First-principles data

Compound	Space group	Case	Theory	Remark	Surface energy [J/m²]
titanium nitride (Ti3N2)	R-3c	(0001)-oriented surface, slab thickness = 7.2 Å	BLYP	doubtful: it includes the strain energy of another functional's geometry	2.32